Within r2SCAN+D3(BJ), an Ir5ZnAl4(110) slab [P4/mmm, no. 123] (8.4 Å thick film) is found to have a density of states N(E) averaged over approximately E_F ± 0.2 eV of 0.480 states/eV per atom.